Simulation summary

gaseous Zr(OMe)4(NHMe2); PBE0-D3(BJ); shortest Zr–O bond distance between the central atom and a ligand: 1.931 angstrom; longest Zr-O bond length, centre to ligand: 1.971 angstrom; Zr-N internuclear separation (center-ligand): 2.467 angstrom; q_IAO of the central Zr: 1.61 e; QTAIM charge on the central Zr: 2.65 e
ZrO2 [P4_2/nmc, no. 137], tetragonal structure, in shear on (010) along [100], other stresses relaxed; r²SCAN (remark: past the first instability in r2SCAN); minimum Zr–O distance at maximum stress among atoms that are neighbors in the unstrained crystal: 2 angstrom; max. Zr-O interatomic distance at max. stress (zero-strain neighbor list): 2.68 angstrom
gaseous Zr(OMe)4(NH3), name: amminetetramethoxozirconium; ωB97X-D3(BJ); shortest Zr–O bond length (central atom to ligand): 1.935 angstrom; longest center-to-ligand Zr–O distance: 1.982 angstrom; Zr–N distance: 2.437 angstrom; narrowest N–Zr–O angle: 80 deg; maximum bond angle θ(N-Zr-O): 179 deg; minimum O-Zr-O angle: 99 deg